First-principles data

When the Ge–N complex (Ge_Si–N_O) in quartz (SiO2) (P3221, #154) (charge 0, spin 1/2, about C1 symmetry, nucleus: O with 2 Si at 1.60 to 1.61 Å, 2.66 Å from the atom with the most spin) is calculated with r2SCAN on HSE06 geometries (remark: in a test radical the isotropic part was over 25% off the all-electron value), the isotropic part of the ¹⁷O hyperfine tensor is -3.71 MHz and the anisotropic part b of the ¹⁷O hyperfine interaction (A∥ = a_iso + 2b) is -1.60 MHz.
We ran DD-PBE0 on HSE06 geometries on the N–H complex (N_O–H_i) in hafnon (HfSiO4) (charge +1, spin 1/2, about C1 symmetry, nucleus: O with 1 Si at 1.64 Å and 2 Hf at 2.12 to 2.31 Å, 2.77 Å from the atom with the most spin) (remark: this charge is never the stable one) and found that its isotropic part of the ¹⁷O hyperfine tensor is -6.09 MHz, its anisotropic part b of the ¹⁷O hyperfine interaction (A∥ = a_iso + 2b) is -4.63 MHz and its net unpaired spin inside the atomic Voronoi polyhedron is 0.025 electrons.